Within DFT-PBEsol, the (110) face of tetragonal Ti2Ni2AlBi in I-42d, no. 122 (6.2 Å thick) is found to have a surface energy per unit area of 1.9 J/m2. Within PET-OMat-S (machine-learned potential), the (111) face of L12 VPd3 (8.9 Å thick) is found to have a surface energy per unit area of 1.5 J/m2. The (11-20) surface of La4InGa3 in R-3m (5.3 Å film) was studied in HSE12s (remark: doubtful: it includes the strain energy of another functional's geometry), where its surface energy per unit area equals 0.8 J/m2. The (010) surface of SnGeSeTe in R3m (8.3 Å film) was studied in HISS (remark: doubtful: it includes the strain energy of another functional's geometry), where its surface energy per unit area equals 0.2 J/m2. The (100) face of orthorhombic LaFe2AlO6 in Imm2, no. 44 (11.1 Å thick) was studied in DFT-r2SCAN, where its surface energy per unit area equals 1.1 J/m2. Within BEEF-vdW, the (11-20) face of trigonal CoAg3Cu2 in P3m1, no. 156 (5.4 Å thick) (remark: doubtful: it includes the strain energy of another functional's geometry) is found to have a surface energy per unit area of 1.0 J/m2. Within DFT-r2SCAN, the (100) face of tetragonal LaCuAlSi2 in I-4m2, no. 119 (4.1 Å thick) is found to have a surface energy per unit area of 1.2 J/m2. The (001) face of orthorhombic Ta2NbC3 in Cmcm, no. 63 (6.7 Å thick) was studied in DFT-r2SCAN, where its surface energy per unit area equals 1.6 J/m2.